Calculated properties

formula	space group	functional	result
La3WO6(BO3)	#173	HSE06	calculated band-gap energy 4.86 eV
BaSr2ZrO5	Immm	r²SCAN	mean Bader charge on barium atoms 1.56 e; mean Bader charge on strontium atoms 1.56 e; mean Bader charge on zirconium atoms 2.60 e; mean Bader charge on oxygen atoms -1.46 e
Ba2RhO4	#139	r²SCAN	formation energy per atom -2.15 eV/atom
Sc5CSe4	#139	r²SCAN	density of electronic states at εF 0.39 per eV per atom
Zr2ON2	#1	r²SCAN	conduction-band density-of-states effective mass 0.72 m₀; 300 K effective density of conduction-band states NC 1.5e+19 cm⁻³; energy separation to the next conduction band 0.67 eV; hole effective mass 2.3 m₀; valence-band density-of-states effective mass 3.8 m₀; NV (300 K) 1.9e+20 cm⁻³
ZrNi2Zn	P63/mmc	r²SCAN	elastic tensor component C11 238 GPa; elastic tensor component C12 131 GPa; elastic tensor component C13 110 GPa; elastic tensor component C33 242 GPa; elastic tensor component C44 54.8 GPa
LiAgPuCl6	P-31c	r2SCAN+rVV10 shifted to the HSE06 gap	calculated absorption onset energy minus bandgap 0.04 eV; direct absorption edge (α = 10 μm⁻¹) 2.38 eV; 589 nm absorption coefficient due to k-conserving transitions 6.2 per μm; photovoltaic efficiency limit of a 0.5 μm film from direct optical transitions 22.2 %
alpha-Ti	P63/mmc	r²SCAN	R at λ = 450 nm 58 %; R at λ = 550 nm 60 %; R at λ = 633 nm 65 %; R at λ = 650 nm 64 %
Pr2Rh3Ge	R-3m	r²SCAN	L* 80; a* coordinate in CIELAB color space 2; yellowness (b*) 3; C* 3
KMoCl6	Cm	r2SCAN+U+rVV10	Weiss constant θ -3.9 K
NaTlCdF6	#102	r2SCAN shifted to the HSE06 gap	direct absorption edge (α = 1 μm⁻¹) 5.24 eV; calculated absorption onset energy minus bandgap 0.64 eV; direct absorption edge (α = 10 μm⁻¹) 5.83 eV; 589 nm absorption coefficient due to k-conserving transitions 0.00 per μm; photovoltaic efficiency limit of a 0.5 μm film from direct optical transitions 0.0 %
Sc2VGaN	#123	r²SCAN	L* 78; a* coordinate in CIELAB color space -4; yellowness (b*) 9; C* 10
lithium indium molybdate (LiInMo2O8)	#15	HSE06	calculated band-gap energy 4.30 eV
SrHgGeS4	#40	r2SCAN+rVV10	m*h,b 0.38 m₀; c-axis hole effective mass 0.97 m₀; mh* (∥ a) 3.0 m₀
Co5CuGa6	#10	r²SCAN	(ρλ)_max (worst transport axis) 31.3 ×10⁻¹⁶ Ω m²
Ti6Ga2As	#189	r²SCAN	magnitude of e²qQ/h at the As site 35.7 MHz; highest nuclear quadrupole resonance frequency of arsenic 17.8 MHz
MgAu3Zn	#11	r²SCAN	formation energy per atom -0.37 eV/atom
C14H18Co2N2O14	#2	r2SCAN+U+rVV10	average Bader volume of N 12.8 Å3; average Bader volume of H 3.2 Å3; average Bader volume of Co 9.6 Å3; average Bader volume of C 8.4 Å3; average Bader volume of O 16.6 Å3
Ag2HgRhF8	#10	r²SCAN	magnitude of ms(Ag) with SOC 0.16 μB; magnitude of ms(Rh) with SOC 0.31 μB; total spin magnetic moment with spin-orbit coupling 0.97 μB per formula unit
Fr2PdI2Cl4	I4/mmm	r2SCAN+rVV10	mean Bader charge on francium atoms 0.87 e; mean Bader charge on palladium atoms 0.69 e; mean Bader charge on iodine atoms -0.09 e; mean Bader charge on chlorine atoms -0.56 e
KV2(P2O7)2	#2	r2SCAN+U	volume per atom 13.5 Å³ per atom
Li4Sc3PuS8	R-3m	r²SCAN	Sc-site Vzz 0.65 ×10²¹ V/m²; Sc-site field-gradient asymmetry parameter 0.85; magnitude of e²qQ/h at the Sc site 3.45 MHz; highest nuclear quadrupole resonance frequency of scandium 0.682 MHz
Mg3Au4Al2	C2/m	r²SCAN	hyperbolic bandwidth 0.00 eV; mean interband ε″ (800–2500 nm) 44
AuRhTeO6	#163	r²SCAN	elastic tensor component C11 285 GPa; elastic tensor component C12 147 GPa; elastic tensor component C13 91.4 GPa; elastic tensor component C33 148 GPa; elastic tensor component C44 18.9 GPa; elastic tensor component C15 -21.6 GPa